{"compound": "monoclinic HfO2", "system": "complex formed by O-site C and Hf-site Sc, charge 0, spin 1/2, on the O site with 3 Hf at a mean 2.08 Å, about C1 symmetry, nucleus: O with 3 Hf at 2.04 to 2.11 Å, 2.73 Å from the atom with the most spin", "method": "DD-PBE0 on HSE06 geometries", "¹⁷O isotropic hyperfine coupling constant [MHz]": -12.5, "¹⁷O anisotropic HFCC A_aniso (A∥ = A_iso + 2A_aniso) [MHz]": -6.24, "oxygen-17 quadrupole coupling constant (QCC) [MHz]": 1.03, "net spin within the atom's Voronoi cell [electrons]": 0.040}